r²SCAN+rVV10 with HSE06 band edges run on monoclinic Cu3Ga3Te4Se2 (C2), Mg dopant on a Cu site, Wyckoff position 4c at (0.04, 0, 0.29), growth conditions giving the defect its lowest formation energy finished: formation energy with Fermi level at valence band top (charge +1) = 0.13 eV, formation energy with Fermi level at valence band top (charge 0) = 1.44 eV, formation energy with Fermi level at valence band top (charge -1) = 2.99 eV
r²SCAN with HSE06 band edges run on monoclinic BaMg3TiN4 (Cm), Mg-on-Ba antisite, under the most favorable growth conditions for the defect finished: formation energy with Fermi level at valence band top (charge 0) = 1.71 eV, formation energy with Fermi level at valence band top (charge -1) = 4.60 eV, formation energy with Fermi level at valence band top (charge -2) = 8.36 eV